formula & theory & N-H distance in the transition state (breaking bond) [Å] & magnitude of the transition state's imaginary frequency (rigid slab) [cm-1] & net Bader charge on the adsorbate in the transition state [e] & zero-point correction to the forward barrier [eV] \\
\hline
reaction Ta(N(CH3)2)2(NH2)* → Ta(N(CH3)2)2(NH)* + H* on N-terminated ε-TaN(10-11) & rev-vdW-DF2 & 1.32 & 1512 & -0.06 & -0.17 \\